Formula & Symmetry & Case & Theory & Remark & Result & lab value \\
\hline
MnPtTiO6 & P-31c & - & r2SCAN + SOC & - & MAE/V 0.18 MJ/m³; magnetic anisotropy energy (MAE) 0.10 meV per magnetic atom & - \\
Y2AuZn & P4/mmm & 197Au Mössbauer spectrum & r2SCAN & - & nuclear quadrupole splitting of Au -0.95 mm/s; principal EFG component V$_{zz}$ at the Au site -8.92 ×10²¹ V/m²; EFG asymmetry (Au) 0.00 & - \\
RuPt5 & C2/m & - & r2SCAN & - & EFG asymmetry (Ru) 0.48 & - \\
Fe2CoSi & P4mm & - & r2SCAN + SOC & - & MAE/V -0.75 MJ/m³; magnetic anisotropy energy (MAE) -0.068 meV per magnetic atom & - \\
Au$_2$RhSc$_3$ & P4/mmm, #123 & 197Au Mössbauer spectrum & r2SCAN & - & nuclear quadrupole splitting of Au -0.32 mm/s; principal EFG component V$_{zz}$ at the Au site -2.99 ×10²¹ V/m²; EFG asymmetry (Au) 0.00 & - \\
VP$_4$ & C2/c, #15 & - & r2SCAN & - & rigidity modulus 61.8 GPa; Young's modulus E 141 GPa; inverse volume compressibility 54.7 GPa; universal anisotropy index A^U 3.2 & - \\
ZnAu$_2$Pd$_9$ & P4/mmm, #123 & 197Au Mössbauer spectrum & r2SCAN & - & nuclear quadrupole splitting of Au 0.06 mm/s; principal EFG component V$_{zz}$ at the Au site 0.57 ×10²¹ V/m²; EFG asymmetry (Au) 0.00 & - \\
TbN & Fm-3m & - & PBE0 & - & ΔE$_f$ -1.76 eV/atom & formation enthalpy -332 kJ/mol (rock salt) \\
IrFe$_8$Mo$_3$ & P3m1, #156 & - & r2SCAN + SOC & - & orbital magnetic moment of iridium with spins along c 0.092 μ_B; local orbital moment on Ir for spin quantisation along the a axis 0.108 μ_B & - \\
amorphous Ta81Bi19 oxide & - & - & r2SCAN & a learned potential made the glass & zero-frequency dielectric constant 21.648 & - \\
MnRhPdGe & I-4m2 & - & r2SCAN + SOC & - & orbital magnetic moment of manganese with spins along c 0.017 μ_B; local orbital moment on Mn for spin quantisation along the a axis 0.022 μ_B & - \\
Ni2Ir & Immm & - & r2SCAN + SOC & - & orbital magnetic moment of nickel with spins along c 0.023 μ_B; orbital magnetic moment of iridium with spins along c 0.120 μ_B; Ni orbital magnetic moment (spin quantization axis along b) 0.059 μ_B; Ir orbital magnetic moment (spin quantization axis along b) 0.094 μ_B & - \\
VCsO$_3$ & Pbcm, #57 & on the r2SCAN structure & G₀W₀@PBE & - & computed band-gap energy 5.42 eV & optical gap 3.4 eV (absorption edge, approximate) \\
IrY$_8$Ge$_3$Te$_4$ & R$\bar{3}$m, #166 & - & r2SCAN+rVV10 & - & principal EFG component V$_{zz}$ at the Ir site -2.39 ×10²¹ V/m²; EFG asymmetry (Ir) 0.00; Ir quadrupolar coupling constant C$_Q$ (absolute value) 47.2 MHz; highest zero-field quadrupole resonance frequency of the Ir nuclei 23.6 MHz & - \\
TiNbAuZn & Pmmm & 197Au Mössbauer spectrum & r2SCAN & - & nuclear quadrupole splitting of Au -2.52 mm/s; principal EFG component V$_{zz}$ at the Au site -20.9 ×10²¹ V/m²; EFG asymmetry (Au) 0.94 & - \\
Ba6SnNb4O18 & R-3m & W on Nb's site, site 6c at 0 0 0.45, in the growth that favours it most & r2SCAN with HSE06 band edges & further charges may be stable & energy of formation for net charge +1 with the electron chemical potential at the VBM -3.27 eV; energy of formation for net charge 0 with the electron chemical potential at the VBM 0.76 eV & - \\
V$_3$BiSr$_2$O$_{11}$ & P$\bar{1}$, #2 & Mo substitutional on vanadium, site 2i at 0.14 0.11 0.84, in the growth that favours it most & r2SCAN with HSE06 band edges & further charges may be stable & defect formation enthalpy with the Fermi energy at midgap -0.09 eV & - \\
Ti$_3$Ge(101) [I$\bar{4}$]/BaTiSi$_3$O$_9$(11$\bar{2}$0) [P$\bar{6}$c2] junction & - & - & r2SCAN+rVV10 & - & interface dipole Δ -0.99 eV & - \\
InBiO$_3$ & Pcca, #54 & - & r2SCAN + SOC & - & undoped electrical conductivity over relaxation time at 900 K 0.00022 ×10¹⁸ per Ω m s & - \\
TiNa$_2$F$_6$ & P321, #150 & - & r2SCAN & - & rms displacement of Na along c at 298 K 0.137 angstrom; rms displacement of Na perpendicular to c at 298 K 0.134 angstrom; rms displacement of Ti along c at 298 K 0.124 angstrom; rms displacement of Ti perpendicular to c at 298 K 0.112 angstrom; rms displacement of F along c at 298 K 0.157 angstrom; rms displacement of F perpendicular to c at 298 K 0.149 angstrom & - \\
AlIr$_2$Zr$_2$ & Immm, #71 & 193Ir Mössbauer spectrum & r2SCAN & - & nuclear quadrupole splitting of Ir 4.16 mm/s; principal EFG component V$_{zz}$ at the Ir site 23.7 ×10²¹ V/m²; EFG asymmetry (Ir) 0.95 & - \\
RuBi$_2$AgO$_6$ & R3, #146 & - & r2SCAN & - & rms displacement of Ag along c at 298 K 0.195 angstrom; rms displacement of Ag perpendicular to c at 298 K 0.112 angstrom; rms displacement of Bi along c at 298 K 0.110 angstrom; rms displacement of Bi perpendicular to c at 298 K 0.095 angstrom; rms displacement of Ru along c at 298 K 0.088 angstrom; rms displacement of Ru perpendicular to c at 298 K 0.079 angstrom & - \\
Co$_3$Cu$_4$YO$_{12}$ & Im$\bar{3}$, #204 & - & r2SCAN & - & Néel point 502 K; Weiss constant θ -214 K; spin wave (SW) bandwidth W$_{SW}$ 345 meV; highest magnon speed 28 km s⁻¹ & - \\
Rh$_3$FeSc$_4$ & I4/mmm, #139 & - & r2SCAN & - & shortest Sc–Rh bond length 2.77 angstrom; shortest Sc–Fe bond length 2.78 angstrom & - \\
IrNi$_2$W & I$\bar{4}$m2, #119 & - & r2SCAN & - & principal EFG component V$_{zz}$ at the Ir site -7.80 ×10²¹ V/m²; EFG asymmetry (Ir) 0.00; Ir quadrupolar coupling constant C$_Q$ (absolute value) 154 MHz; highest zero-field quadrupole resonance frequency of the Ir nuclei 76.9 MHz & - \\
PtPdRhW & P4mm, #99 & - & r2SCAN & - & principal EFG component V$_{zz}$ at the Pt site 3.33 ×10²¹ V/m²; EFG asymmetry (Pt) 0.00 & - \\
AuPtY$_4$Se$_2$ & P2/m, #10 & - & r2SCAN+rVV10 & - & Fermi-level density of states 0.38 per eV per atom; unenhanced Sommerfeld coefficient γ 7.12 mJ/(mol K²) & - \\
Al$_2$IrHf & Cmcm, #63 & - & r2SCAN & - & Ir quadrupolar coupling constant C$_Q$ (absolute value) 317 MHz; highest zero-field quadrupole resonance frequency of the Ir nuclei 162 MHz & - \\
Zn$_2$Au$_3$Sr & P6/mmm, #191 & - & r2SCAN & - & principal EFG component V$_{zz}$ at the Au site 13.6 ×10²¹ V/m²; EFG asymmetry (Au) 0.69 & - \\
ScAs$_3$O$_9$ & Cc, #9 & - & r2SCAN & - & square root of the a-axis mean-square displacement of O at 298 K 0.114 angstrom; r.m.s. amplitude of vibration of oxygen parallel to the b axis at 298 K 0.123 angstrom; rms displacement of O along c at 298 K 0.119 angstrom & - \\
Ca3BN3 & P4/mmm & interstitial B, in the growth that favours it most & r2SCAN with HSE06 band edges & further charges may be stable & defect formation enthalpy with the Fermi energy at midgap 0.56 eV & - \\
Ga2GeTe & I-42d & Ga vacancy & HSE06 & - & ε(+1/-1) − E$_v$ 0.15 eV; E$_c$ − ε(+1/-1) 0.98 eV; ε(-1/-2) − E$_v$ 0.72 eV; E$_c$ − ε(-1/-2) 0.41 eV; ε(-2/-3) − E$_v$ 0.95 eV; E$_c$ − ε(-2/-3) 0.19 eV & - \\